Calculated properties

| crystal | symmetry | system | method | remark | result |
|---|---|---|---|---|---|
| Ga-doped polar orthorhombic Hf0.5Zr0.5O2 (Pca2₁) with Ga on 6.25% of cation sites and charge-compensating vacancies on 1.56% of O sites | - | (111) film, εxx = εyy = +2%, single SQS cell (Hf15Zr15Ga2O63) | r2SCAN+rVV10 | not checked against measurements | a lattice parameter 5.295 angstrom; cell length b 5.059 angstrom; lattice parameter c 5.086 angstrom |
| H-covered Si(110) | - | reaction Si3H8(g) + H* → SiH3* + Si2H6(g) (exchange with a surface group; the molecule's Si atom gives one of its own H atoms to the leaving group, and takes the surface's) at a surface Si atom, 1.25 nm² surface cell | transition-state theory on ωB97M-V//r2SCAN+rVV10 | not checked against measurements | log10 k_ads→TS (k in s⁻¹) at 800 °C 4.0; log10 k_ads→TS (k in s⁻¹) at 1000 °C 5.3 |
| CoSi2 | #225 | Al substituting for Co | r²SCAN | not checked against measurements | defect formation energy relative to the lowest-energy Al site at the Co-rich limit where a native defect becomes spontaneous 1.74 eV; defect formation energy relative to the lowest-energy Al site at the Si-rich limit where a native defect becomes spontaneous 0.33 eV; ΔEf relative to the most stable Al site (midpoint chemical potentials) 1.04 eV |
| Al3Ti | #139 | (213) facet, outer planes as cut: Al/Ti/Al/Al at depths of 0.0/0.4/0.7/1.1 Å, axes: 3.8 × 3.8 × 8.6 Å | r2SCAN+rVV10//rev-vdW-DF2 | not checked against measurements | work function φ 4.26 eV |
| an O vacancy in amorphous InGaZnO4 of low density (4.75 g/cm³) | - | - | r²SCAN | a learned potential made the glass; not checked against measurements; the RPA puts such levels lower in energy | transition energy E(+2/0), standard deviation over sites 0.42 eV; standard deviation over sites of the transition level ε(+2/0), including any exothermic hop at each charge 0.30 eV; inter-site standard deviation of the ε(+2/0) transition level, same-site charge states 0.37 eV |
| tBuOH adsorbed on bare cubic TaN(100), distorted | - | intact molecule, surface coverage 0.65 nm^-2 | r2SCAN+rVV10 | the thin slab distorts; the surface is metastable, as it has a lower form | surface deformation energy 0.10 eV; adsorbate deformation energy 0.11 eV; interaction term of the adsorption energy, with adsorbate and surface in their deformed geometries -1.57 eV; non-local van der Waals contribution to the adsorption energy -0.44 eV |
| InAs (F-43m) with Ge on 1.56% of the In sites (2.8×10²⁰ cm⁻³) | - | periodic array of neutral dopants, at the undoped r2SCAN+rVV10 lattice, no spin-orbit coupling | LAK on r2SCAN geometries | not checked against measurements | free-electron-to-donor ratio n/ND 1 |
| H at the Σ13 (320)[001] symmetric tilt grain boundary in fcc Cu | - | most stable interstitial site, one solute atom per 0.69 nm² | r²SCAN | this method missed its lab check | solute binding energy relative to an interstitial site in bulk Cu, negative if bound -0.26 eV |
| 4H-SiC | #186 | Mn substituting for Si, 4H polytype, charge 0, spin 3/2, on the hexagonal site of Si, about C3v symmetry, nucleus: Si with 4 C at 1.87 to 1.89 Å, 3.12 Å from the atom with the most spin, mean of 3 alike | PBEsol on HSE06 geometries | may be spin-contaminated | spin-up minus spin-down electron count in the atom's Voronoi cell 0.028 electrons |
| Ni2GeP | #57 | with a the longest axis and c the shortest | r²SCAN | - | unit-cell parameter a 6.980 angstrom; unit cell dimension b 6.035 angstrom; c 4.922 angstrom |
| the reaction Ru(Me-amd)* → Ru* + Me-amd* on Ru(10-11) | - | Me-amd: N,N'-dimethylacetamidinate | RPBE//rev-vdW-DF2 | this method puts whole depositions too far uphill | ΔEr (each adsorbed species calculated separately) -0.46 eV |
| aqueous [Zn(C3H3NS)(H2O)5]²⁺ | - | octahedral, singlet, ligand bound by 1 ring N; ligand, in any protonation state: thiazole | ωB97M-V/SMD//B3LYP-D4 with no outer waters | - | IAO charge on Zn 1.56 e; intrinsic atomic orbital charge on the thiazole ligand 0.10 e; average intrinsic atomic orbital (IAO) charge per coordinated water molecule 0.07 e; most positive IAO partial charge among the hydrogen atoms 0.434 e |
| hydrated C6H4NO2⁻ ion in solution | - | singlet; ligand, in any protonation state: picolinate | B3LYP-D4/C-PCM with 12 explicit outer waters | - | average number of H-bonds donated to outer-shell waters 0.0; mean H-bond count with outer waters (solute as acceptor) 5.3 |
| gas-phase ion-pair formation e⁻ + Ru(cod)(CO) → Ru(CO)⁻ + cod⁺ + e⁻ | - | cod: 1,5-cyclooctadiene | ωB97M-V//ωB97X-D3(BJ) | not checked against measurements | reaction threshold energy from thermochemistry at 0 K 10.11 eV |
| Co_3 on clean β-Si3N4(0001) | - | lowest-energy flat-lying configuration | r2SCAN+rVV10 | the surface is metastable, as it has a lower form | r_min(Co-Co) within the cluster 2.27 angstrom; nearest-neighbour distance to surface N 1.83 angstrom; qB(cluster) 1.18 e; net spin magnetization of the cluster by Hirshfeld partitioning 6.8 μB; adhesion energy of the cluster to the support, without cluster relaxation energy (positive = attractive) 9.26 eV |
| monoclinic ZrO2 | P21/c | interstitial O next to interstitial O, in its lowest form at each charge | r²SCAN | the supercell may bias an open shell's anisotropy; not checked against measurements | strain derivative of the defect formation energy, dE_f/dε, for biaxial tension in the (001) plane, q = +1, EF at the VBM -78 meV/%; rate of change of formation energy with axial tensile strain, stress applied along [100] only, charge +1, electron chemical potential at the valence band maximum -15 meV/% |